[RPA@PBEsol] HfVN2 (P4/mmm) (remark: doubtful: it includes the strain energy of another functional's geometry): mixing energy relative to HfN and VN in the Fm-3m structure = 26.45 meV per atom